According to r2SCAN meta-GGA, Li4RhBeH4 (P4mm) (remark: the crystal is unstable) has a ΔE for H2 release of 0.92 eV per molecule.
At the r2SCAN meta-GGA level, H2La (Pnma) (remark: the crystal is unstable) shows a ΔE for H2 release of 1.75 eV per molecule.
At the r2SCAN meta-GGA level, Ga5Ge7H41K12 (Pm) shows a ΔE for H2 release of 0.20 eV per molecule and a first-step weight loss due to H2 release of 1.03 %.
According to r2SCANh, alpha-BeH2 has a ΔE for H2 release of 0.29 eV per molecule and a first-step weight loss due to H2 release of 18.28 %.
According to r2SCANh, Be7H20Mg3 (Pc) has a ΔE for H2 release of 0.26 eV per molecule and a first-step weight loss due to H2 release of 9.04 %.
At the r2SCAN meta-GGA level, CoH6Li3 (C2/m) (remark: the crystal is unstable) shows a ΔE for H2 release of 0.55 eV per molecule.
At the r2SCAN meta-GGA level, elpasolite AlH6K2Na shows a ΔE for H2 release of 1.10 eV per molecule and a first-step weight loss due to H2 release of 2.75 %.
At the r2SCAN meta-GGA level, Y3AlH4 (P4/mmm) shows a ΔE for H2 release of 2.34 eV per molecule and a first-step weight loss due to H2 release of 0.34 %.
At the r2SCAN meta-GGA level, H4MgSr (Cmc2_1) shows a ΔE for H2 release of 0.94 eV per molecule and a first-step weight loss due to H2 release of 1.74 %.
At the r2SCAN meta-GGA level, CaH8Y3 (Pm-3m) (remark: the crystal is unstable) shows a ΔE for H2 release of 1.76 eV per molecule.
According to r2SCAN meta-GGA, Li14Rh3Be2H11 (I4mm) (remark: the crystal is unstable) has a ΔE for H2 release of 1.69 eV per molecule.
At the r2SCAN meta-GGA level, NaGaH4 (Cmcm) shows a ΔE for H2 release of 0.12 eV per molecule and a first-step weight loss due to H2 release of 2.08 %.
At the r2SCAN meta-GGA level, Ce2H6La (Immm) shows a ΔE for H2 release of 2.02 eV per molecule and a first-step weight loss due to H2 release of 0.95 %.
At the r2SCAN meta-GGA level, LaY2H6 (I4/mmm) (remark: the crystal is unstable) shows a ΔE for H2 release of 2.11 eV per molecule.
At the r2SCAN meta-GGA level, SrCa2RuH8 (P-3m1) (remark: the crystal is unstable) shows a ΔE for H2 release of 1.17 eV per molecule.
According to r2SCAN meta-GGA, LaYH4 (I41/amd) (remark: the crystal is unstable) has a ΔE for H2 release of 2.10 eV per molecule.